- hauerite (manganese disulfide): DFT (r2SCAN) energy above the ground-state hull 64 meV/atom, cohesive energy E<sub>c</sub> 3.76 eV/atom, calculated density 3.56 g cm⁻³; vs lab value: density 3.46 g/cm³ (hauerite, specific gravity)
- melilite-type V<sub>2</sub>CoK<sub>2</sub>O<sub>7</sub>: r2SCAN+U energy above the ground-state hull 0.0 meV/atom, calculated density 2.92 g cm⁻³